First-principles data

Formula, Space group, Case, Theory, Result, experiment
6H-ZnS, -, -1.5% uniaxial strain parallel to [0001], GGA-PBE, lattice constant a 3.862 Å; lattice constant c 18.59 Å; density 4.043 g/cm³; mean distance to the nearest neighbour 2.343 Å; shortest distance from S to its first shell of neighbours 2.342 Å; longest distance from S to its first shell of neighbours 2.355 Å, "unstrained ZnS (6H, P63mc): a = 3.82, c = 18.72 Å, density 4.099 g/cm³"
orthorhombic InCuO, "Cmme, no. 67", pressurized to 2.5 GPa, GGA-PBEsol, lattice constant a 5.968 Å; lattice constant b 8.745 Å; lattice constant c 3.594 Å; density 6.882 g/cm³; mean distance to the nearest neighbour 1.988 Å; shortest distance from O to its first shell of neighbours 1.827 Å, -